In$_4$AlBAs$_6$ [P3m1]; PET-OMAD-S (machine-learned potential); E$_f$: -0.02 eV/atom
Pb₂HfNbO₆ [P4/mmm]; SevenNet-l3i5 (machine-learned potential); E$_f$: -2.23 eV/atom
Cu2Sc2S3Se [C2]; GGA-PBEsol; E$_f$: -1.12 eV/atom
ordered MgS$_{0.75}$Te$_{0.25}$ [P3m1]; AM05 (remark: doubtful: it includes the strain energy of another functional's geometry); E$_f$: -1.17 eV/atom
ordered Zr$_{0.5}$Ti$_{0.5}$N [P-6m2], starting from the P3m1 structure; r²SCAN; E$_f$: -1.84 eV/atom
PbSnO3 [Amm2]; GGA-PBE; E$_f$: -1.38 eV/atom
Li$_2$TaNbO$_6$ [R-3]; revTPSS; E$_f$: -2.52 eV/atom
Ba$_2$TaZrO$_6$ [P4/mmm]; GGA-PBEsol; E$_f$: -3.22 eV/atom
SiC [P-6m2]; GGA-PBEsol; E$_f$: 0.96 eV/atom [expt.: SiC (3C, F-43m): formation enthalpy = -66.9 kJ/mol (300 K)]
CaGa2H2 [P-3m1]; r²SCAN; E$_f$: -0.44 eV/atom
ordered Si$_{0.5}$Ge$_{0.5}$ [I-4m2]; GGA-PBEsol; E$_f$: 0.23 eV/atom
ReNi$_2$Si [Fm-3m]; GGA-PBEsol; E$_f$: 0.06 eV/atom